Within HSE06 hybrid DFT, nitrogen substituting for oxygen near the interface of amorphous HfO2 on amorphous In2O3 (d_int = 0.6 Å (in a-In2O3, from interface #1)) (remark: one site in one model; one charge is only metastable; the glass itself may hold the carrier; this method missed its lab check) is found to have a transition level above valence band of amorphous In2O3 (0/-1) of 2.20 eV.